How well do first-principles methods describe CsSrFe4As4 (P4/mmm)?

### Band gap
| source | value | notes |
|---|---|---|
| r²SCAN | 0.00 eV | calculated |
| HSE | 0.00 eV | calculated |
| r²SCAN+rVV10 | 0.00 eV | calculated |
| expt. | 0 eV | 1144, a metal, no gap |